Bi5CoFe4O15 in P1 / r2SCAN / density: 7.77 g/cm³ / energy above competing phases: 15 meV/atom / cohesive energy: 4.53 eV/atom
AgMg₂AlTe₄ in I4̄2m / r2SCAN+rVV10 / binding energy of a hydrogen-like donor: 38.6 meV / orbital radius of a hydrogen-like donor: 23.0 Å / static permittivity that screens a point charge: 8.1
HfTa₂C₂ in Immm / PBEsol / shear modulus: 145 GPa / Young's modulus: 360 GPa
Tb2MgPd2 in P4/mbm / BEEF-vdW (remark: 4f moments left out) / magnetic moment: 0.0 μB per atom
EuY₂O₄ in Fd3̄m / r2SCAN+rVV10 / formation energy: -3.7 eV per atom
brannerite-type MgV₂O₆, face: (1 0 -1) / r2SCAN / share of the equilibrium shape on {10−1}: 22 %
Y₄BiTe₃ in R3̄m / r2SCAN+rVV10 / density: 6.67 g/cm³ / energy above competing phases: 24 meV/atom / cohesive energy: 4.88 eV/atom / states at Fermi level: 0.50 per eV per atom
CaTi₂SnO₆ in Amm2 / a search for surface states (r2SCAN) (remark: may differ on a face or cut of like energy) / calculated reach of empty surface states into the gap: 0.00 eV / calculated reach of filled surface states into the gap: 0.00 eV / calculated part of the gap that surface states fill: 0.00 eV
LiPd₂Sb₂ in P6̄m2 / r2SCAN / volume: 18 Å³ per atom
Cd5ZnO6 in C2/m, interstitial Cu / r2SCAN, against HSE06's band edges / defect's deepest level, from the nearer band edge: 0.17 eV
TlPt2Se3 in P-3m1 / r2SCAN+rVV10 / calculated band gap: 0.2 eV
Ru3Ga in P4/mmm / r2SCAN / density: 11.43 g/cm³ / energy above competing phases: 117 meV/atom / cohesive energy: 5.47 eV/atom / states at Fermi level: 0.70 per eV per atom
WOF₄ in I4 / r2SCAN+rVV10 / shear modulus: 18 GPa / Young's modulus: 43 GPa
Al₁₁O₁₅N in P1 / r2SCAN / magnetic moment: 0.0 μB per atom
InBi in P4/nmm / r2SCAN+rVV10 / calculated band gap: 0.0 eV
Sr₂MnZrO₆ in Fm3̄m / r2SCAN+U / magnetic moment: 0.0 μB per atom